Relaxed structures from a DFT study of Ni3Sn4 (C2/m); Ni3Sn4-type structure, axes b < c < a, β = 105°, in shear on (100) along [010]

They can include metastable forms, forms that only their symmetry keeps from distorting, and reference structures, such as a clean host or a free molecule. Many lattices were held, and may come from another functional.

The crystal (Ni3Sn4), relaxed in r2SCAN with its shear strain held at 1.4% and its other strains free:
{"group": "P-1", "cell": {"a": 4.064, "b": 5.203, "c": 6.392, "alpha": 104.32, "beta": 107.72, "gamma": 90.16}, "sites": [["Ni", "1a", 0, 0, 0], ["Ni", "2i", 0.2153, 0.3364, 0.4307], ["Sn", "2i", 0.1747, 0.8125, 0.3446], ["Sn", "2i", 0.4257, 0.6865, 0.8549]]}

The crystal (Ni3Sn4), relaxed in r2SCAN with its shear strain held at 3.5% and its other strains free:
{"group": "P-1", "cell": {"a": 4.066, "b": 5.202, "c": 6.355, "alpha": 104.34, "beta": 106.61, "gamma": 90.4}, "sites": [["Ni", "1a", 0, 0, 0], ["Ni", "2i", 0.2154, 0.3364, 0.4308], ["Sn", "2i", 0.1783, 0.8125, 0.3446], ["Sn", "2i", 0.4227, 0.6863, 0.8548]]}

The crystal (Ni3Sn4), relaxed in r2SCAN with its shear strain held at 7% and its other strains free:
{"group": "P-1", "cell": {"a": 4.075, "b": 5.199, "c": 6.3, "alpha": 104.35, "beta": 104.75, "gamma": 90.8}, "sites": [["Ni", "1a", 0, 0, 0], ["Ni", "2i", 0.2159, 0.3367, 0.4312], ["Sn", "2i", 0.1841, 0.8128, 0.3446], ["Sn", "2i", 0.4174, 0.6856, 0.8543]]}

The crystal (Ni3Sn4), relaxed in r2SCAN with its shear strain held at 10.5% and its other strains free:
{"group": "P-1", "cell": {"a": 4.087, "b": 5.199, "c": 6.253, "alpha": 104.4, "beta": 102.88, "gamma": 91.17}, "sites": [["Ni", "1a", 0, 0, 0], ["Ni", "2i", 0.2167, 0.337, 0.4321], ["Sn", "2i", 0.1898, 0.8133, 0.3447], ["Sn", "2i", 0.4122, 0.6844, 0.8536]]}

The crystal (Ni3Sn4), relaxed in r2SCAN with its shear strain held at 14% and its other strains free:
{"group": "P-1", "cell": {"a": 4.102, "b": 5.203, "c": 6.215, "alpha": 104.48, "beta": 101.02, "gamma": 91.45}, "sites": [["Ni", "1a", 0, 0, 0], ["Ni", "2i", 0.2181, 0.3374, 0.4346], ["Sn", "2i", 0.1954, 0.8142, 0.3446], ["Sn", "2i", 0.4071, 0.6828, 0.8524]]}

The crystal (Ni3Sn4), relaxed in r2SCAN with its shear strain held at 17.5% and its other strains free:
{"group": "P-1", "cell": {"a": 4.119, "b": 5.204, "c": 6.191, "alpha": 104.51, "beta": 99.15, "gamma": 91.67}, "sites": [["Ni", "1a", 0, 0, 0], ["Ni", "2i", 0.2207, 0.3378, 0.4385], ["Sn", "2i", 0.2009, 0.8151, 0.3442], ["Sn", "2i", 0.4021, 0.6808, 0.8509]]}

The crystal (Ni3Sn4), relaxed in r2SCAN with its shear strain held at 21% and its other strains free:
{"group": "P-1", "cell": {"a": 4.14, "b": 5.202, "c": 6.181, "alpha": 104.44, "beta": 97.29, "gamma": 91.86}, "sites": [["Ni", "1a", 0, 0, 0], ["Ni", "2i", 0.2235, 0.3385, 0.4423], ["Sn", "2i", 0.2062, 0.8163, 0.3439], ["Sn", "2i", 0.3965, 0.6783, 0.8491]]}

The crystal (Ni3Sn4), relaxed in r2SCAN with its shear strain held at 28% and its other strains free:
{"group": "P-1", "cell": {"a": 4.133, "b": 5.07, "c": 6.31, "alpha": 98.02, "beta": 93.06, "gamma": 93.12}, "sites": [["Ni", "1a", 0, 0, 0], ["Ni", "2i", 0.2369, 0.3513, 0.4463], ["Sn", "2i", 0.2228, 0.8378, 0.3429], ["Sn", "2i", 0.3372, 0.6455, 0.8343]]}

The crystal (Ni3Sn4), relaxed in r2SCAN with its shear strain held at 26.25% and its other strains free:
{"group": "P-1", "cell": {"a": 4.159, "b": 5.181, "c": 6.209, "alpha": 103.41, "beta": 94.42, "gamma": 92.13}, "sites": [["Ni", "1a", 0, 0, 0], ["Ni", "2i", 0.2303, 0.3418, 0.4507], ["Sn", "2i", 0.2139, 0.8207, 0.3427], ["Sn", "2i", 0.3859, 0.6726, 0.8454]]}

The crystal (Ni3Sn4), relaxed in r2SCAN with its shear strain held at 24.5% and its other strains free:
{"group": "P-1", "cell": {"a": 4.155, "b": 5.194, "c": 6.19, "alpha": 103.98, "beta": 95.39, "gamma": 92.02}, "sites": [["Ni", "1a", 0, 0, 0], ["Ni", "2i", 0.2275, 0.3403, 0.4477], ["Sn", "2i", 0.2114, 0.8187, 0.3432], ["Sn", "2i", 0.39, 0.6749, 0.8468]]}

The crystal (Ni3Sn4), relaxed in PBEsol with its shear strain held at 1.4% and its other strains free:
{"group": "P-1", "cell": {"a": 4.037, "b": 5.187, "c": 6.356, "alpha": 104.47, "beta": 107.69, "gamma": 90.18}, "sites": [["Ni", "1a", 0, 0, 0], ["Ni", "2i", 0.2157, 0.336, 0.4315], ["Sn", "2i", 0.1738, 0.8111, 0.3427], ["Sn", "2i", 0.4259, 0.6874, 0.8554]]}

The crystal (Ni3Sn4), relaxed in PBEsol with its shear strain held at 3.5% and its other strains free:
{"group": "P-1", "cell": {"a": 4.041, "b": 5.186, "c": 6.32, "alpha": 104.48, "beta": 106.58, "gamma": 90.45}, "sites": [["Ni", "1a", 0, 0, 0], ["Ni", "2i", 0.2157, 0.3361, 0.4317], ["Sn", "2i", 0.1775, 0.8112, 0.3427], ["Sn", "2i", 0.423, 0.6872, 0.8552]]}

The crystal (Ni3Sn4), relaxed in PBEsol with its shear strain held at 7% and its other strains free:
{"group": "P-1", "cell": {"a": 4.049, "b": 5.182, "c": 6.265, "alpha": 104.5, "beta": 104.71, "gamma": 90.89}, "sites": [["Ni", "1a", 0, 0, 0], ["Ni", "2i", 0.2161, 0.3364, 0.4323], ["Sn", "2i", 0.1835, 0.8115, 0.3428], ["Sn", "2i", 0.4181, 0.6866, 0.8547]]}

The crystal (Ni3Sn4), relaxed in PBEsol with its shear strain held at 10.5% and its other strains free:
{"group": "P-1", "cell": {"a": 4.062, "b": 5.182, "c": 6.219, "alpha": 104.53, "beta": 102.83, "gamma": 91.3}, "sites": [["Ni", "1a", 0, 0, 0], ["Ni", "2i", 0.2167, 0.3369, 0.4334], ["Sn", "2i", 0.1895, 0.8122, 0.3429], ["Sn", "2i", 0.4129, 0.6855, 0.8539]]}

The crystal (Ni3Sn4), relaxed in PBEsol with its shear strain held at 14% and its other strains free:
{"group": "P-1", "cell": {"a": 4.077, "b": 5.182, "c": 6.182, "alpha": 104.58, "beta": 100.95, "gamma": 91.66}, "sites": [["Ni", "1a", 0, 0, 0], ["Ni", "2i", 0.218, 0.3374, 0.4355], ["Sn", "2i", 0.1952, 0.8132, 0.3429], ["Sn", "2i", 0.4078, 0.6839, 0.8528]]}

The crystal (Ni3Sn4), relaxed in PBEsol with its shear strain held at 17.5% and its other strains free:
{"group": "P-1", "cell": {"a": 4.095, "b": 5.18, "c": 6.16, "alpha": 104.57, "beta": 99.06, "gamma": 91.97}, "sites": [["Ni", "1a", 0, 0, 0], ["Ni", "2i", 0.2199, 0.3381, 0.4383], ["Sn", "2i", 0.2007, 0.8144, 0.3427], ["Sn", "2i", 0.4025, 0.6819, 0.8513]]}

The crystal (Ni3Sn4), relaxed in PBEsol with its shear strain held at 21% and its other strains free:
{"group": "P-1", "cell": {"a": 4.115, "b": 5.173, "c": 6.152, "alpha": 104.44, "beta": 97.16, "gamma": 92.3}, "sites": [["Ni", "1a", 0, 0, 0], ["Ni", "2i", 0.2222, 0.3391, 0.4414], ["Sn", "2i", 0.2062, 0.816, 0.3425], ["Sn", "2i", 0.3966, 0.6793, 0.8494]]}

The crystal (Ni3Sn4), relaxed in PBEsol with its shear strain held at 28% and its other strains free:
{"group": "P-1", "cell": {"a": 4.076, "b": 5.031, "c": 6.309, "alpha": 96.82, "beta": 92.7, "gamma": 93.91}, "sites": [["Ni", "1a", 0, 0, 0], ["Ni", "2i", 0.2361, 0.3543, 0.446], ["Sn", "2i", 0.2293, 0.8421, 0.3414], ["Sn", "2i", 0.3285, 0.642, 0.8343]]}

The crystal (Ni3Sn4), relaxed in PBEsol with its shear strain held at 26.25% and its other strains free:
{"group": "P-1", "cell": {"a": 4.12, "b": 5.121, "c": 6.204, "alpha": 102.28, "beta": 94.09, "gamma": 93.07}, "sites": [["Ni", "1a", 0, 0, 0], ["Ni", "2i", 0.2294, 0.3452, 0.4478], ["Sn", "2i", 0.2162, 0.8243, 0.3418], ["Sn", "2i", 0.3772, 0.669, 0.8443]]}

The crystal (Ni3Sn4), relaxed in PBEsol with its shear strain held at 25.38% and its other strains free:
{"group": "P-1", "cell": {"a": 4.126, "b": 5.143, "c": 6.183, "alpha": 103.29, "beta": 94.67, "gamma": 92.81}, "sites": [["Ni", "1a", 0, 0, 0], ["Ni", "2i", 0.227, 0.3431, 0.4468], ["Sn", "2i", 0.2138, 0.8211, 0.3418], ["Sn", "2i", 0.3844, 0.6729, 0.8458]]}

The crystal (Ni3Sn4), relaxed in PBEsol with its shear strain held at 24.5% and its other strains free:
{"group": "P-1", "cell": {"a": 4.125, "b": 5.151, "c": 6.173, "alpha": 103.58, "beta": 95.17, "gamma": 92.69}, "sites": [["Ni", "1a", 0, 0, 0], ["Ni", "2i", 0.226, 0.3421, 0.4457], ["Sn", "2i", 0.2122, 0.8199, 0.342], ["Sn", "2i", 0.3872, 0.6745, 0.8468]]}

The crystal (Ni3Sn4), relaxed in RPBE with its shear strain held at 1.4% and its other strains free:
{"group": "P-1", "cell": {"a": 4.142, "b": 5.319, "c": 6.516, "alpha": 104.26, "beta": 107.71, "gamma": 90.17}, "sites": [["Ni", "1a", 0, 0, 0], ["Ni", "2i", 0.2159, 0.3362, 0.4319], ["Sn", "2i", 0.1741, 0.8122, 0.3434], ["Sn", "2i", 0.4261, 0.6873, 0.8555]]}

The crystal (Ni3Sn4), relaxed in RPBE with its shear strain held at 3.5% and its other strains free:
{"group": "P-1", "cell": {"a": 4.144, "b": 5.318, "c": 6.478, "alpha": 104.28, "beta": 106.61, "gamma": 90.4}, "sites": [["Ni", "1a", 0, 0, 0], ["Ni", "2i", 0.216, 0.3363, 0.432], ["Sn", "2i", 0.1776, 0.8122, 0.3435], ["Sn", "2i", 0.4233, 0.6872, 0.8554]]}

The crystal (Ni3Sn4), relaxed in RPBE with its shear strain held at 7% and its other strains free:
{"group": "P-1", "cell": {"a": 4.155, "b": 5.315, "c": 6.422, "alpha": 104.3, "beta": 104.76, "gamma": 90.78}, "sites": [["Ni", "1a", 0, 0, 0], ["Ni", "2i", 0.2164, 0.3365, 0.4324], ["Sn", "2i", 0.1837, 0.8125, 0.3437], ["Sn", "2i", 0.4181, 0.6865, 0.8548]]}

The crystal (Ni3Sn4), relaxed in RPBE with its shear strain held at 10.5% and its other strains free:
{"group": "P-1", "cell": {"a": 4.17, "b": 5.314, "c": 6.376, "alpha": 104.35, "beta": 102.9, "gamma": 91.16}, "sites": [["Ni", "1a", 0, 0, 0], ["Ni", "2i", 0.2175, 0.3371, 0.4336], ["Sn", "2i", 0.1891, 0.8131, 0.3437], ["Sn", "2i", 0.4129, 0.6854, 0.854]]}

The crystal (Ni3Sn4), relaxed in RPBE with its shear strain held at 14% and its other strains free:
{"group": "P-1", "cell": {"a": 4.186, "b": 5.315, "c": 6.34, "alpha": 104.39, "beta": 101.02, "gamma": 91.5}, "sites": [["Ni", "1a", 0, 0, 0], ["Ni", "2i", 0.2192, 0.3377, 0.436], ["Sn", "2i", 0.1946, 0.8141, 0.3437], ["Sn", "2i", 0.4078, 0.6838, 0.8528]]}

The crystal (Ni3Sn4), relaxed in RPBE with its shear strain held at 17.5% and its other strains free:
{"group": "P-1", "cell": {"a": 4.205, "b": 5.314, "c": 6.319, "alpha": 104.35, "beta": 99.14, "gamma": 91.78}, "sites": [["Ni", "1a", 0, 0, 0], ["Ni", "2i", 0.2211, 0.3384, 0.4393], ["Sn", "2i", 0.2004, 0.8154, 0.3436], ["Sn", "2i", 0.4024, 0.6818, 0.8511]]}

The crystal (Ni3Sn4), relaxed in RPBE with its shear strain held at 21% and its other strains free:
{"group": "P-1", "cell": {"a": 4.221, "b": 5.307, "c": 6.318, "alpha": 104.01, "beta": 97.22, "gamma": 92.06}, "sites": [["Ni", "1a", 0, 0, 0], ["Ni", "2i", 0.2237, 0.3398, 0.4429], ["Sn", "2i", 0.2061, 0.8174, 0.3432], ["Sn", "2i", 0.3957, 0.6789, 0.8489]]}

The crystal (Ni3Sn4), relaxed in RPBE with its shear strain held at 28% and its other strains free:
{"group": "P-1", "cell": {"a": 4.185, "b": 5.165, "c": 6.48, "alpha": 96.21, "beta": 92.84, "gamma": 93.41}, "sites": [["Ni", "1a", 0, 0, 0], ["Ni", "2i", 0.2384, 0.355, 0.449], ["Sn", "2i", 0.228, 0.8442, 0.3424], ["Sn", "2i", 0.3267, 0.6419, 0.8329]]}

The crystal (Ni3Sn4), relaxed in RPBE with its shear strain held at 26.25% and its other strains free:
{"group": "P-1", "cell": {"a": 4.209, "b": 5.192, "c": 6.434, "alpha": 98.82, "beta": 93.91, "gamma": 93.37}, "sites": [["Ni", "1a", 0, 0, 0], ["Ni", "2i", 0.2342, 0.3511, 0.4464], ["Sn", "2i", 0.2191, 0.8351, 0.3432], ["Sn", "2i", 0.3513, 0.6558, 0.8379]]}

The crystal (Ni3Sn4), relaxed in RPBE with its shear strain held at 25.38% and its other strains free:
{"group": "P-1", "cell": {"a": 4.233, "b": 5.263, "c": 6.358, "alpha": 102.45, "beta": 94.72, "gamma": 92.6}, "sites": [["Ni", "1a", 0, 0, 0], ["Ni", "2i", 0.2301, 0.3446, 0.4484], ["Sn", "2i", 0.2131, 0.8235, 0.3429], ["Sn", "2i", 0.3812, 0.6714, 0.8449]]}

The crystal (Ni3Sn4), relaxed in RPBE with its shear strain held at 24.5% and its other strains free:
{"group": "P-1", "cell": {"a": 4.231, "b": 5.282, "c": 6.342, "alpha": 102.98, "beta": 95.24, "gamma": 92.42}, "sites": [["Ni", "1a", 0, 0, 0], ["Ni", "2i", 0.2287, 0.343, 0.4478], ["Sn", "2i", 0.2118, 0.8217, 0.343], ["Sn", "2i", 0.3856, 0.6738, 0.846]]}

The crystal (Ni3Sn4), relaxed in RPBE with its shear strain held at 23.32% and its other strains free:
{"group": "P-1", "cell": {"a": 4.229, "b": 5.294, "c": 6.329, "alpha": 103.51, "beta": 95.92, "gamma": 92.26}, "sites": [["Ni", "1a", 0, 0, 0], ["Ni", "2i", 0.2271, 0.3416, 0.4466], ["Sn", "2i", 0.2097, 0.8197, 0.3431], ["Sn", "2i", 0.3905, 0.6764, 0.8473]]}
